First-principles data

We ran r²SCAN+rVV10 on the etch step (*Ge)GeBr3 + H2O(g) → *GeH + GeBr3(OH)(g) (H2O breaking the last Ge-Ge back bond) on Ge(111) with a monolayer of H (one on each outermost Ge atom) (lateral cell size: 1.25 nm²) (remark: not checked against measurements) and found that its reactant adsorption energy (negative if bound) is -0.28 eV, its net energy change from isolated reactants to isolated products is 0.76 eV, its relative energy of the adsorbed product state (separated reactants = 0) is 0.41 eV and its desorption energy of the gas-phase product is 0.35 eV.
We ran DFT (r2SCAN) on an In atom (bonded to 5 O; to 6 O without the defect; 2.60 Å from the defect) at an O vacancy holding one H (charge +1; as H on metal; the missing O was bonded to 4 In; nearest metals In at 2.0 Å, In at 2.5 Å, In at 2.6 Å, In at 3.4 Å and In at 4.2 Å) in a-In–Ga–Zn–O with cation ratio In:Ga:Zn = 10:1:1 (remark: such values missed their lab check, which had only other elements; a learned potential made the glass) and found that its quadrupole coupling constant C_Q of ¹¹⁵In is 215 MHz and its electric-field-gradient (EFG) asymmetry η is 0.05.
When layered hexagonal (held flat) GaN with Mg on 8.33% of the cation sites and Zr on 8.33% of the cation sites (clamped to the wurtzite phase's (0001) plane at -2% biaxial strain, one quasi-random Ga40Mg4Zr4N48 cell) is calculated with r²SCAN+rVV10, the N effective coordination number is 3.1 and the average first-shell bond length of N is 1.847 angstrom.
When Ti on Si's site next to a vacancy of C in 4H-SiC (P63mc) (in its lowest form at each charge) is calculated with DD-r²SCAN (remark: the spin is unsure; not checked against measurements), the V$_{rel}$ (q = 0) is 0.6 Å³, the dE_f/dε for biaxial strain in the (001) plane, tension positive, q = 0 is 63 meV/%, the strain derivative of the defect formation energy for uniaxial stress along [100] (tensile strain positive), charge state 0, minimum over defect orientations is -9 meV/% and the strain sensitivity of the defect formation energy under [100] uniaxial tensile stress, signed maximum over orientations (q = 0) is 94 meV/%.